Simulation summary

When intermetallic Ti2Ir in I4/mcm is calculated with GAM (remark: without LO-TO splitting), the highest optical phonon frequency at Γ is 246 cm⁻¹.

When BaSrTe2 in R-3m (+1.5% uniaxial strain along [11-20]) is calculated with SG4 (remark: without LO-TO splitting), the highest optical phonon frequency at Γ is 133 cm⁻¹.

When intermetallic WNi3Cu2 in P4/mmm is calculated with PET-OMat-S (machine-learned potential) (remark: without LO-TO splitting), the highest optical phonon frequency at Γ is 269 cm⁻¹.

We ran CHGNet 0.3.0 (machine-learned potential) on intermetallic NbMoPd in P4/nmm ((001) biaxial strain, ε = +2%) (remark: without LO-TO splitting) and found that its highest optical phonon frequency at Γ is 160 cm⁻¹.